{"compound": "Ti4CoN2", "space_group": "Cmcm", "method": "r2SCAN+rVV10", "remark": "the magnetic order is undecided", "net magnetic moment [μB/atom]": 0.0}
{"compound": "Rb2VO3", "space_group": "Cmce", "method": "r2SCAN+U", "net magnetic moment [μB/atom]": 0.0}
{"compound": "3R-molybdenum diselenide", "space_group": "R3m", "method": "r²SCAN", "net magnetic moment [μB/atom]": 0.0}
{"compound": "YPdSb", "space_group": "P4/nmm", "method": "r²SCAN", "net magnetic moment [μB/atom]": 0.0}
{"compound": "ordered Mg0.25Zn0.75Te", "space_group": "Pmn21", "method": "r2SCAN+rVV10", "net magnetic moment [μB/atom]": 0.0}
{"compound": "Ag16Hg7Sn8WSe32", "space_group": "P1", "method": "r2SCAN+rVV10", "net magnetic moment [μB/atom]": 0.0}
{"compound": "Li3MnCr2O6", "space_group": "P-1", "method": "r2SCAN+U", "net magnetic moment [μB/atom]": 0.0}
{"compound": "FeMo7S16", "space_group": "P-6m2", "method": "r2SCAN+rVV10", "remark": "the magnetic order is undecided", "net magnetic moment [μB/atom]": 0.1}
{"compound": "Gd2Ru2O7", "space_group": "Fd-3m", "method": "r2SCAN+U", "remark": "the magnetic order is undecided", "net magnetic moment [μB/atom]": 0.0}
{"compound": "Bi3InTa4O16", "space_group": "P1", "method": "HSE06", "net magnetic moment [μB/atom]": 0.0}
{"compound": "In11RhMo12O48", "space_group": "Cmmm", "method": "r2SCAN+U", "remark": "the magnetic order is undecided", "net magnetic moment [μB/atom]": 0.0}
{"compound": "MgNiO3", "space_group": "P63/mmc", "method": "r2SCAN+U", "net magnetic moment [μB/atom]": 0.0}
{"compound": "ordered CdSe0.2S0.8", "space_group": "Cmc21", "method": "r²SCAN", "net magnetic moment [μB/atom]": 0.0}
{"compound": "LaAl12", "space_group": "I4/mmm", "method": "r²SCAN", "net magnetic moment [μB/atom]": 0.0}
{"compound": "ThAl3", "space_group": "P63/mmc", "method": "r²SCAN", "net magnetic moment [μB/atom]": 0.0}
{"compound": "ordered Na0.125Li0.875Mg6ScO8", "space_group": "I4/mmm", "method": "r²SCAN", "net magnetic moment [μB/atom]": 0.0}
{"compound": "potassium tetraselenotungstate", "space_group": "Pnma", "method": "r2SCAN+rVV10", "net magnetic moment [μB/atom]": 0.0}
{"compound": "lithium lead iodide", "space_group": "R-3", "method": "r²SCAN", "net magnetic moment [μB/atom]": 0.0}
{"compound": "La3Mg3Ru2", "space_group": "C2/m", "method": "r2SCAN+rVV10", "net magnetic moment [μB/atom]": 0.0}
{"compound": "BiWO4", "space_group": "Cmcm", "method": "r²SCAN", "net magnetic moment [μB/atom]": 0.0}
{"compound": "RhSn7W8O32", "space_group": "C2", "method": "r²SCAN", "net magnetic moment [μB/atom]": 0.0}
{"compound": "pyrite-type copper disulfide", "method": "r²SCAN", "net magnetic moment [μB/atom]": 0.0}
{"compound": "Ti4NbC3N2", "space_group": "R-3m", "method": "r²SCAN", "net magnetic moment [μB/atom]": 0.0}
{"compound": "Na6SrBr8", "space_group": "Fm-3m", "method": "r2SCAN+rVV10", "net magnetic moment [μB/atom]": 0.0}